Calculated properties

Formula & Case & Method & Remark & Initial-state chemical shift of the In 1s binding energy from its mean in the defect-free film [eV] & Initial-state In 1s core-level shift (CLS) from the same atom's binding energy in the pristine structure [eV] \\
\hline
a-InGaZnO₄ (cooling rate 270 K/ps) & In atom (with a share of the trapped electrons; neighbours O at 2.10, 2.24 and 2.25 Å; nearest metal Zn at 3.02 Å; 3.65 Å from the defect) at interstitial H (charge -1; as a hydroxyl; nearest metals Zn at 2.2 Å, Zn at 2.3 Å, In at 2.5 Å, In at 2.6 Å and In at 2.7 Å) & DFT-r2SCAN & not checked against measurements; a learned potential made the glass; metals trap two of the electrons, and in HSE06 such forms are almost never as stable as charge +1; includes a lasting rearrangement of the glass; without the cell's charged background, about 0.2 eV higher per unit of positive charge; with the core hole its sign may differ & 0.25 & 0.20 \\
a-In–Ga–Zn–O with cation ratio In:Ga:Zn = 2:1:1 & In atom (with a share of the trapped electrons; neighbours O at 2.12, 2.25, 2.26 and 2.30 Å; nearest metal Zn at 2.90 Å; 2.6 Å from the defect) at interstitial H (charge -1; as a hydroxyl; nearest metals In at 2.6 Å, Zn at 2.6 Å, In at 2.6 Å, In at 2.6 Å and Zn at 2.7 Å) & DFT-r2SCAN & not checked against measurements; a learned potential made the glass; it may ionize in a larger cell; metals trap two of the electrons, and in HSE06 such forms are almost never as stable as charge +1; without the cell's charged background, about 0.2 eV higher per unit of positive charge; with the core hole its sign may differ & 0.27 & -0.01 \\